We ran r²SCAN with HSE06 band edges on a vacant Zr site in Zr$_2$ON$_2$ (P1) (1a site (0.79, 0.32, 0.04), most favorable growth conditions for the defect) (remark: further charges may be stable) and found that its formation energy with Fermi level in mid gap is 7.06 eV.
We ran r²SCAN with HSE06 band edges on substitutional Ba on the K site in KNa$_2$O(OH) (I4mm) (defect formation energy minimized over growth conditions) and found that its formation energy with Fermi level in mid gap is 0.12 eV.
We ran r²SCAN with HSE06 band edges on a vacant Se site in Sr$_2$Zn$_2$O$_2$SeS (P3m1) (defect formation energy minimized over growth conditions) and found that its formation energy with Fermi level in mid gap is 1.71 eV.
When a Mg interstitial in clinoenstatite-type MgGeO$_3$ (defect formation energy minimized over growth conditions) is calculated with r²SCAN with HSE06 band edges (remark: further charges may be stable), the formation energy with Fermi level in mid gap is 2.77 eV.
We ran r²SCAN+rVV10 with HSE06 band edges on interstitial H in TlNdS2 (R-3m) (in the growth that favours it most) and found that its formation energy with Fermi level in mid gap is 1.49 eV.
When substitutional N on the O site in double perovskite Ba$_2$ScTaO$_6$ (Fm-3m) (defect formation energy minimized over growth conditions) is calculated with r²SCAN with HSE06 band edges, the formation energy with Fermi level in mid gap is 1.47 eV.
We ran r²SCAN+rVV10 with HSE06 band edges on O on Sb's site in Ga4AlSb5 (R3m) (site 3a at 0 0 0.85, in the growth that favours it most) and found that its formation energy with Fermi level in mid gap is 3.96 eV.
We ran r²SCAN with HSE06 band edges on K on Ba's site in rock-salt BaO (Fm-3m) (in the growth that favours it most) (remark: further charges may be stable) and found that its formation energy with Fermi level in mid gap is -0.66 eV.